DFT results

Within TASK, a vacancy on the Si site near the interface of SiO₂ and relaxed Si₀.₅Ge₀.₅ (001) (at a depth of 4.9 Å in the Si₀.₅Ge₀.₅ from interface 2, with 2 Ge + 2 Si as nearest neighbors) (remark: one site in one model; one charge is only metastable; the defect moves or rebonds away from this site; a nearby site is lower; a lower state of another sort isn't counted; its rebonding leaves an atom further out short of a bond; the same calculation in HSE06 missed its lab check) is found to have a transition level above valence band of Si0.5Ge0.5 (-1/-2) of -0.31 eV.